Simulation summary

With HISS, we obtain for Ga on the Si site near the a-SiO2/a-InGaZnO4 heterointerface (interface model 2) (within a-SiO2, 2.8 Å beyond interface 1, first shell of 4 O) (remark: one site in one model; shallow levels aren't counted; a charge that is stable in HSE06 wasn't tried in r2SCAN) an energetically favored charge state with the Fermi level at the top of the valence band of amorphous InGaZnO4 of 1 e and a stable charge state at the CBM of amorphous InGaZnO4 of -1 e.